CoNiGe (Pmc21), (100) surface, 9.4 Å film
functional: r2SCAN+rVV10
remark: doubtful: it includes the strain energy of another functional's geometry
surface energy: 1.79 J/m2

Rb₂NaMnF₆ (I4/mmm, no. 139), (100) facet, 5.9 Å film
functional: PBEsol
surface energy: 0.38 J/m2

Sc2PdZn6 (C2/m), (110) surface, 9.5 Å film
functional: BLYP
remark: doubtful: it includes the strain energy of another functional's geometry
surface energy: 0.66 J/m2

tetragonal YOCl (P4/nmm), (100) surface, 9.7 Å film
functional: MACE-MPA-0 (machine-learned potential)
surface energy: 0.71 J/m2

TaRu₂ (I4₁/amd, no. 141), (001) facet, 12.0 Å film
functional: r2SCAN+SOC
remark: doubtful: it includes the strain energy of another functional's geometry
surface energy: 2.89 J/m2

Ca₂AsH (P4/nmm, no. 129), (001) facet, 8.1 Å film
functional: LDA
remark: doubtful: it includes the strain energy of another functional's geometry
surface energy: 0.69 J/m2

Zr₄Zn₂S (C2/m, no. 12), (100) facet, 8.9 Å film
functional: LDA
remark: doubtful: it includes the strain energy of another functional's geometry
surface energy: 2.23 J/m2

TaW₅ (C2/m, no. 12), (100) facet, 19.0 Å film
functional: LDA
remark: doubtful: it includes the strain energy of another functional's geometry
surface energy: 4.67 J/m2

MgSc2Ni (P4/mmm), (110) surface, 4.5 Å film
functional: HSE12s
remark: doubtful: it includes the strain energy of another functional's geometry
surface energy: 1.14 J/m2

TaNbW₄ (P-3m1, no. 164), (10-10) facet, 11.7 Å film
functional: r²SCAN
surface energy: 3.58 J/m2

Ti₂V₂C₃ (C2/m, no. 12), (010) facet, 4.5 Å film
functional: PET-OMat-S (machine-learned potential)
surface energy: 3.09 J/m2

Mo₃Co₂NiSi₃ (P3m1, no. 156), (11-20) facet, 3.8 Å film
functional: PBEsol
surface energy: 2.05 J/m2

Ti₆Ga₂O (Fm-3m, no. 225), (111) facet, 9.3 Å film
functional: MACE-MPA-0 (machine-learned potential)
surface energy: 2.05 J/m2

Pd3AgTe (P21/m), (010) surface, 4.7 Å film
functional: PET-OMat-S (machine-learned potential)
surface energy: 0.61 J/m2

CaIrGaAl (C2/m, no. 12), (001) facet, 7.1 Å film
functional: r²SCAN
surface energy: 1.08 J/m2

ZrAg₂In (Fm-3m, no. 225), (110) facet, 7.1 Å film
functional: rev-vdW-DF2
remark: doubtful: it includes the strain energy of another functional's geometry
surface energy: 1.35 J/m2

Ga₅P₄As (I-4m2, no. 119), (100) facet, 3.9 Å film
functional: PBEsol
surface energy: 0.67 J/m2

Na₂AgCl₃ (I4/mmm, no. 139), (001) facet, 8.3 Å film
functional: r²SCAN
surface energy: 0.19 J/m2

MgTi5N6 (C2/m), (010) surface, 13.4 Å film
functional: SevenNet-0 (machine-learned potential)
surface energy: 2.61 J/m2

Sr2Ag2Ge (C2/c), (010) surface, 11.9 Å film
functional: SOGGA
remark: doubtful: it includes the strain energy of another functional's geometry
surface energy: 0.77 J/m2

Li₂IrSi₃ (P6₃/mmc, no. 194), (10-10) facet, 12.9 Å film
functional: r2SCAN+SOC
remark: doubtful: it includes the strain energy of another functional's geometry
surface energy: 1.02 J/m2

Ca₂PtAu (P2₁/m, no. 11), (010) facet, 4.4 Å film
functional: r2SCAN+SOC
remark: doubtful: it includes the strain energy of another functional's geometry
surface energy: 0.93 J/m2

ZrCoGe (P4/nmm, no. 129), (100) facet, 9.5 Å film
functional: WC
remark: doubtful: it includes the strain energy of another functional's geometry
surface energy: 2.31 J/m2

TiPd₂Zn₃ (P4mm, no. 99), (110) facet, 4.5 Å film
functional: LDA
remark: doubtful: it includes the strain energy of another functional's geometry
surface energy: 1.78 J/m2

RhNiP (P4/nmm, no. 129), (100) facet, 6.9 Å film
functional: HISS
remark: doubtful: it includes the strain energy of another functional's geometry
surface energy: 2.00 J/m2

NaCl-type ruthenium monohydride, (110) facet, 7.0 Å film
functional: HISS
remark: doubtful: it includes the strain energy of another functional's geometry
surface energy: 2.53 J/m2

Mg₂Sc₂Co (I4/mmm, no. 139), (101) facet, 12.3 Å film
functional: LDA
remark: doubtful: it includes the strain energy of another functional's geometry
surface energy: 1.20 J/m2

Lu2TiO5 (Cmcm), (001) surface, 10.3 Å film
functional: r2SCAN+D3(BJ)-ATM
surface energy: 1.66 J/m2

Sc₂In₃ (P4/m, no. 83), (100) facet, 3.5 Å film
functional: LDA
remark: doubtful: it includes the strain energy of another functional's geometry
surface energy: 1.25 J/m2

EuGa₂Al₂ (I4/mmm, no. 139), (100) facet, 6.3 Å film
functional: r²SCAN
surface energy: 1.03 J/m2

SrLaAgIn (F-43m, no. 216), (110) facet, 8.2 Å film
functional: SevenNet-l3i5 (machine-learned potential)
surface energy: 0.40 J/m2

TmFe₄Si₂ (P4₂/mnm, no. 136), (100) facet, 3.5 Å film
functional: MACE-MPA-0 (machine-learned potential)
surface energy: 2.20 J/m2